First-principles data

Cu6BiO8 (Fm-3m), neutral C interstitial, 30-atom cell / r2SCAN+D3(BJ) / density of states within about 0.4 eV of the Fermi level: 0.467 states/eV per atom
RbUO3 (Pm-3m, No. 221), point defect Cs_Rb, substitution level 1/8 / DFT (PBEsol) / lattice constant a: 4.316 Å / mean distance from the doped site to its 12 nearest neighbours: 3.085 Å / change in volume per atom: 0.408 %
K5AuP2 (R-3m, No. 166), (11-20) surface, 11.1 Å thin film / HISS+SOC / calculated band gap: 0.74 eV
Ba3In2Sb4 (C2/m, No. 12) / AM05 / density of states within about 0.4 eV of the Fermi level: 0.206 states/eV per atom
AgZnGaSe3 (Cm) / optB86b-vdW / density of states within about 0.2 eV of the Fermi level: 0.030 states/eV per atom
Mo2NbVSe8 (Pmm2, No. 25) / rVV10 / volume: 21.5 Å³/atom
Sc8Te (P-62m), (10-10) surface, 7.2 Å film / HSE06 hybrid DFT / calculated band gap: 0.00 eV
TaPtS2Se2 (Cm, No. 8), two-dimensional (2D) nanosheet, 2L / HSE12s / density of states within about 0.2 eV of the Fermi level: 0.512 states/eV per atom
Ba2AuTe2F2 (P-4m2, No. 115), point defect Br_Te, substitution level 1/8 / r2SCAN meta-GGA / substitution energy: -1.92 eV
HfSiC2 (P3m1, No. 156), neutral point defect Si_Hf (site 3 of 4), 48-atom supercell, referenced to the pure elements / HSE06 hybrid DFT (remark: doubtful: it includes the strain energy of another functional's geometry) / formation energy: 0.60 eV
BePbZn6S8 (Cm, No. 8), neutral point defect V_S (site 2 of 8), 32-atom supercell, referenced to the pure elements / DFT (PBEsol) / formation energy: 3.31 eV
AgCu2Al (Pmmn, No. 59), (1 0 0) surface, 6.4 Å thin film / HSEsol / work function: 4.78 eV
Sc2ZnVO6 (P1, No. 1), point defect N_O (site 3 of 6), substitution level 1/18 / DFT (PBEsol) / substitution energy: 3.18 eV
Sb2SeTe2, sheet / DFT (PBEsol) / electron affinity: 4.58 eV
Rh2Sb (Pnma, No. 62), neutral point defect Sb_Rh (site 2 of 2), supercell of 24 atoms, under rhodium-rich conditions / PET-MAD-S 1.6 (machine-learned potential) / formation energy: 4.05 eV
2H-ScCuO2, point defect Nb_Sc, substitution level 1/8 / r2SCAN+rVV10 / substitution energy: 4.55 eV